| compound | space group | functional | result |
|---|---|---|---|
| Mg4Zr5 | I4/mmm, #139 | PET-OMat-S (machine-learned potential) | minimum optical phonon frequency ω_min at the Γ point (imaginary modes negative) 95.28 cm^-1 |
| ordered Mg0.25Cd0.25Zn0.5S | I-42m, #121 | DFT (PBEsol) | average ε∞ 5.560; mean long-wavelength refractive index 2.358; birefringence (ne − no) -0.003 |